Calculated properties

1. hexagonal La2O3 (P-3m1), Hf_{La}-Zr_{La} associate, charge +1, spin 1/2, about Cs symmetry, nucleus: La with 7 O at 2.39 to 2.65 Å, 4.0 Å from the atom with the most spin, mean of 2 alike: DD-PBE0 on HSE06 geometries (remark: this charge is never the stable one; the isotropic part lacks core polarization) isotropic ¹³⁹La hyperfine coupling a 19.5 MHz, axial ¹³⁹La hyperfine coupling b (A∥ = a + 2b) 0.49 MHz